crystal, space group, method, E_f [eV/atom]
Pb2BiTaO6, "P4/mmm, #123", GGA-PBE, -1.48